First-principles data

Crystal & Space group & System & Method & Remark & Surface energy per unit area [J/m2] \\
\hline
Sc$_{2}$TiZn$_{3}$ intermetallic & P4/mmm, #123 & (110) surface, slab thickness = 9.1 Å & HSE06 & doubtful: it includes the strain energy of another functional's geometry & 1.60 \\
Ag$_{2}$Cr$_{2}$SiS$_{6}$(010) slab & C2/m, #12 & slab thickness = 10.2 Å & PET-OMat-S (machine-learned potential) & not the ground state & 0.55 \\
SrFe$_{2}$NAs(100) slab & Cmcm, #63 & slab thickness = 7.7 Å & r2SCAN & doubtful: the reference from which the result counts may be unsound & 0.80 \\
Zr2RhAu6 & C2/m & (010) surface, 5.8 Å film & SCAN+rVV10 & doubtful: it includes the strain energy of another functional's geometry & 1.87 \\